{"compound": "Ga_As near the interface of Al2O3 on GaAs(001) with As termination", "system": "1.5 Å into the GaAs from interface 2, the lower As-terminated (001) face of GaAs against Al2O3, at a site bonded to 1 Al + 1 As + 2 Ga", "method": "TASK", "remark": "one site in one model; includes a wider rearrangement of the stack; the same calculation in HSE06 missed its lab check", "thermodynamic charge transition level ε(0/-1) referenced to the GaAs valence band maximum [eV]": 0.27}
{"compound": "oxygen vacancy (V_O) in the vicinity of the HfO2/GaAs(110) interface", "system": "a-HfO2, 2.0 Å from interface 1 = upper GaAs(110) surface in contact with HfO2, 3×Hf coordination", "method": "HISS", "remark": "one site in one model; a lower structure may be missing; the same calculation in HSE06 missed its lab check", "thermodynamic charge transition level ε(+2/+1) referenced to the GaAs valence band maximum [eV]": 0.37}
{"compound": "interstitial H near the interface of pseudomorphic Al0.25Ga0.75As on GaAs(001)", "system": "5.7 Å into the GaAs from interface 1, bonded to 1 As + 1 Ga at charge +1, bonded to 1 Ga at charge -1", "method": "TASK", "remark": "one site in one model; its depth differs with its charge; the same calculation in HSE06 missed its lab check", "thermodynamic charge transition level ε(+1/-1) referenced to the GaAs valence band maximum [eV]": 0.78}
{"compound": "interstitial H near the interface of pseudomorphic In0.5Ga0.5P on GaAs(001)", "system": "5.3 Å into the In0.5Ga0.5P from interface 1, bonded to 1 P at charge +1, bonded to 1 Ga at charge -1", "method": "r2SCAN meta-GGA", "remark": "one site in one model; its depth differs with its charge; the same calculation in HSE06 missed its lab check", "thermodynamic charge transition level ε(+1/-1) referenced to the GaAs valence band maximum [eV]": 0.62}